formula & system & theory & remark & result \\
\hline
Sn-doped monoclinic HfO2 (P21/c) with 6.25% of cation sites substituted & in-plane cell vectors of the polar phase's (111) plane scaled by 0% biaxial strain, own orientation of lowest energy, one special quasi-random Hf30Sn2O64 cell & r2SCAN+rVV10 & the monoclinic phase is strongly distorted & mean Born effective charge of Sn 4.41 e; mean Born effective charge of Hf 5.19 e; mean Born effective charge of O -2.57 e \\
Sn-doped monoclinic Hf0.5Zr0.5O2 (P21/c) with 6.25% of cation sites substituted & in-plane cell vectors of the polar phase's (001) plane scaled by -2% biaxial strain, own orientation of lowest energy, one special quasi-random Hf15Zr15Sn2O64 cell & r2SCAN+rVV10 & - & mean Born effective charge of Sn 4.57 e; mean Born effective charge of Hf 5.18 e; mean Born effective charge of Zr 5.26 e; mean Born effective charge of O -2.59 e \\
polar orthorhombic (Pca21) Hf0.5Zr0.5O2 with Sn on 6.25% of the cation sites and uncompensated vacancies on 3.12% of the O sites & stress-free, one quasi-random Hf15Zr15Sn2O62 cell & r2SCAN+rVV10 & - & mean Born effective charge of Sn 3.40 e; mean Born effective charge of Hf 5.27 e; mean Born effective charge of Zr 5.35 e; mean Born effective charge of O -2.68 e \\